Simulation summary

PBEsol+DMFT gives a magnesium-for-manganese substitution in AlMn2 [I4/mmm] (1 in 18) a highest long-lived on-site d-electron moment in the paramagnetic (PM) phase of 0.581 Bohr magnetons and an instantaneous d-shell moment (maximum over sites) of 2.054 Bohr magnetons.
PBEsol+DMFT predicts that VTa3(110) [Fm-3m] (6.8 Å film) has a highest long-lived on-site d-electron moment in the paramagnetic (PM) phase of 0.670 Bohr magnetons, an instantaneous d-shell moment (maximum over sites) of 2.062 Bohr magnetons and an effective mass enhancement of 1.200.
PBEsol+DMFT predicts that Au5Cr3 [Cmmm] (remark: not the ground state) has a highest long-lived on-site d-electron moment in the paramagnetic (PM) phase of 4.495 Bohr magnetons and an instantaneous d-shell moment (maximum over sites) of 4.556 Bohr magnetons.
PBEsol+DMFT gives Ni2V4P3 [Amm2] a highest long-lived on-site d-electron moment in the paramagnetic (PM) phase of 0.308 Bohr magnetons, an instantaneous d-shell moment (maximum over sites) of 1.896 Bohr magnetons and an effective mass enhancement of 1.321.
PBEsol+DMFT gives the (100) surface of MnNi3 [I4/mmm] (3.5 Å film) a highest long-lived on-site d-electron moment in the paramagnetic (PM) phase of 3.899 Bohr magnetons and an instantaneous d-shell moment (maximum over sites) of 3.983 Bohr magnetons.
PBEsol+DMFT gives a (001) film of Sc2TaNbGe2 (about 15 Å thick) a highest long-lived on-site d-electron moment in the paramagnetic (PM) phase of 0.071 Bohr magnetons, an instantaneous d-shell moment (maximum over sites) of 1.698 Bohr magnetons and an effective mass enhancement of 1.018.
PBEsol+DMFT predicts that PdRh4 [Immm] has a highest long-lived on-site d-electron moment in the paramagnetic (PM) phase of 0.179 Bohr magnetons, an instantaneous d-shell moment (maximum over sites) of 1.329 Bohr magnetons and an effective mass enhancement of 1.248.
PBEsol+DMFT predicts that Nb substituting for Pt in VPt3 [Pm-3m] (1 in 24) has a highest long-lived on-site d-electron moment in the paramagnetic (PM) phase of 1.505 Bohr magnetons and an instantaneous d-shell moment (maximum over sites) of 2.291 Bohr magnetons.
PBEsol+DMFT predicts that Al3Rh(11-20) [P63/mmc] (4.3 Å film) has a highest long-lived on-site d-electron moment in the paramagnetic (PM) phase of 0.021 Bohr magnetons, an instantaneous d-shell moment (maximum over sites) of 1.099 Bohr magnetons and an effective mass enhancement of 1.031.
PBEsol+DMFT predicts that Al substituting for V in 1T-VS2 [P-3m1] (25% Al) has a highest long-lived on-site d-electron moment in the paramagnetic (PM) phase of 0.478 Bohr magnetons and an instantaneous d-shell moment (maximum over sites) of 1.810 Bohr magnetons.
PBEsol+DMFT predicts that a neutral cobalt monovacancy in Co4FeNb [F-43m] (24-atom cell) has a highest long-lived on-site d-electron moment in the paramagnetic (PM) phase of 2.420 Bohr magnetons and an instantaneous d-shell moment (maximum over sites) of 2.680 Bohr magnetons.
PBEsol+DMFT gives Cu2Pd6V [C2/m] a highest long-lived on-site d-electron moment in the paramagnetic (PM) phase of 1.111 Bohr magnetons, an instantaneous d-shell moment (maximum over sites) of 2.149 Bohr magnetons and an effective mass enhancement of 1.547.
PBEsol+DMFT predicts that FeTaB [P-62m] has a highest long-lived on-site d-electron moment in the paramagnetic (PM) phase of 0.367 Bohr magnetons, an instantaneous d-shell moment (maximum over sites) of 1.738 Bohr magnetons and an effective mass enhancement of 1.424.
PBEsol+DMFT gives TaNi14Ga [P4/mmm] a highest long-lived on-site d-electron moment in the paramagnetic (PM) phase of 0.363 Bohr magnetons and an instantaneous d-shell moment (maximum over sites) of 1.050 Bohr magnetons.
PBEsol+DMFT gives the (11-20) surface of CrMo3C2N2 [P3m1] (4.2 Å film) a highest long-lived on-site d-electron moment in the paramagnetic (PM) phase of 0.591 Bohr magnetons, an instantaneous d-shell moment (maximum over sites) of 2.025 Bohr magnetons and an effective mass enhancement of 1.288.
PBEsol+DMFT gives the (100) surface of CrIr [Cmmm] (8.6 Å film) a highest long-lived on-site d-electron moment in the paramagnetic (PM) phase of 3.856 Bohr magnetons and an instantaneous d-shell moment (maximum over sites) of 4.044 Bohr magnetons.